crystal	system	method	remark	result
an N vacancy near the interface of Si3N4 on Si(001)	0.1 Å into the Si from interface 1	TASK	one site in one model; the same calculation in HSE06 missed its lab check	Fermi energy relative to the Si VBM at which charge states +1 and 0 are equally stable 0.07 eV; Fermi energy relative to the Si VBM at which charge states 0 and -1 are equally stable 0.51 eV
missing O atom near the interface of a SiO<sub>2</sub> film on Si(110)	2-coordinated site (all Si) in amorphous SiO<sub>2</sub>, 5.5 Å away from interface 2	TASK	one site in one model; one charge is only metastable; the same calculation in HSE06 missed its lab check	Fermi energy relative to the Si VBM at which charge states +1 and 0 are equally stable -1.93 eV
missing N atom near the interface of a Si<sub>4</sub>O<sub>5</sub>N<sub>2</sub> film on Si(001)	3-coordinated site (all Si) in amorphous Si<sub>4</sub>O<sub>5</sub>N<sub>2</sub>, 1.7 Å away from interface 1	r2SCAN	one site in one model; one charge is only metastable; a lower state of another sort isn't counted; the same calculation in HSE06 missed its lab check	Fermi energy relative to the Si VBM at which charge states +1 and 0 are equally stable 0.88 eV
missing O atom near the interface of a HfO<sub>2</sub> film on Si(001)	2.6 Å into amorphous HfO<sub>2</sub> from interface 2, the lower (001) face of Si against HfO<sub>2</sub>, site bonded to 3 Hf	HSE06	one site in one model; one charge is only metastable; the glass itself may hold the carrier; this method missed its lab check	Fermi energy relative to the Si VBM at which charge states +1 and 0 are equally stable 1.58 eV; separation of the Si conduction-band bottom from the +1/0 charge-state transition level, E<sub>CBM</sub> − ε -0.45 eV; (+1/0) charge transition level above the VBM of amorphous HfO<sub>2</sub> 4.36 eV; separation between the amorphous HfO<sub>2</sub> conduction-band edge and the +1/0 trap level, E<sub>C</sub> − E<sub>t</sub> 1.19 eV
O vacancy near the interface of HfO<sub>2</sub>/SiO<sub>2</sub> on the Si(001) substrate	within the amorphous HfO<sub>2</sub> layer, at a distance of 2.7 Å from its first boundary with SiO<sub>2</sub> (interface 2), site with 3 nearest-neighbor Hf	HISS	one site in one model; a lower structure may be missing; the same calculation in HSE06 missed its lab check	Fermi energy relative to the Si VBM at which charge states +2 and +1 are equally stable 0.85 eV
Cl-decorated •Si≡Si_3 center in the near-interface region of an Al<sub>2</sub>O<sub>3</sub>/Si(001) stack	0.9 Å beneath the top (001) surface of Si in contact with Al<sub>2</sub>O<sub>3</sub>, interface 1	HISS	one site in one model; one charge is only metastable; a lower structure may be missing; the passivant also bonds to other atoms; the passivant doesn't stay bonded at the defect; the defect moves or rebonds away from this site; the same calculation in HSE06 missed its lab check	Fermi energy relative to the Si VBM at which charge states 0 and -2 are equally stable 1.72 eV